Q: What does r²SCAN give for the Zn_Al defect (next to 8 Ni) in Ni3CuAl4 (Pmmm) (1 in 16)?
A: The substitution energy is 0.80 eV.

Task: estimate the PET-OMat-S (machine-learned potential) result for the Pb_Ga defect in PtPdAgGa (P4mm) (1 in 8).
Answer: substitution energy 2.30 eV

Task: estimate the PBEsol result for Se substituting for Sb (site 1 of 4) in In3AlAs2Sb2 (Cm) (1 in 8) (remark: doubtful).
Answer: substitution energy -0.49 eV

Task: estimate the SevenNet-0 (machine-learned potential) result for the Cu_Ag defect in AgAsO3 (R-3) (1 in 8).
Answer: substitution energy -0.08 eV

Q: What does r²SCAN give for the Co_Ir defect in CrIr3 (Pm-3m) (1 in 24) (remark: doubtful: it includes the strain energy of another functional's geometry)?
A: The substitution energy is 0.59 eV.

Q: What does HSE06+D3(BJ) give for the P_S defect (next to 2 Sn and 1 Ti) in ZrTiSn2S8 (P2/m) (1 in 16) (remark: doubtful: it includes the strain energy of another functional's geometry)?
A: The substitution energy is 2.64 eV.

Q: What does PBEsol give for the As_Si defect in YSiO (R-3m) (1 in 14)?
A: The substitution energy is 0.34 eV.

Q: What does r²SCAN give for the Ge_Sb defect in Al6P5Sb (C2) (1 in 4) (remark: doubtful)?
A: The substitution energy is 1.27 eV.

Q: What does PET-OMat-S (machine-learned potential) give for the Al_Ga defect in Sr4GaSi3 (Pmm2) (1 in 4)?
A: The substitution energy is 0.38 eV.

Task: estimate the r²SCAN result for the Sn_Zn defect in Sc3Cu2Zn (P4/mmm) (1 in 4).
Answer: substitution energy -0.59 eV

Task: estimate the HSE06 result for the In_Sn defect (site 1 of 3) in AuSn4Sb3 (Pmn2_1) (1 in 16) (remark: doubtful: it includes the strain energy of another functional's geometry).
Answer: substitution energy 0.00 eV

Task: estimate the PET-OMat-S (machine-learned potential) result for the Pb_Ag defect in Sr3CaAg4 (P4/mmm) (1 in 16).
Answer: substitution energy -0.72 eV